ordered Cd0.5Zn0.5Te (P-4m2) / r2SCAN meta-GGA / share of the equilibrium shape on {001}: 1 %
SnIrSe (P2_1) / r2SCAN meta-GGA / magnetic moment: 0.00 μB per atom
Cs2Hg3Se4 (Ibam), neutral Se vacancy / r2SCAN+rVV10 / change of the net moment by a vacancy: 0.00 μB
Sc6Cu2O(11-2) surface (P2_1/c) / r2SCAN meta-GGA / surface energy: 1.60 J/m²
BaSr2V2O8 (R-3m) / HSE06 hybrid DFT / calculated least direct gap: 5.47 eV
GdScS3 (Pnma) / r2SCAN meta-GGA / formation energy: -2.29 eV per atom
monoclinic double perovskite Sr2ScNbO6 / HSE06 hybrid DFT / magnetic moment: 0.00 μB per atom
MgZrAg (P4/nmm) / r2SCAN meta-GGA / bulk modulus: 74 GPa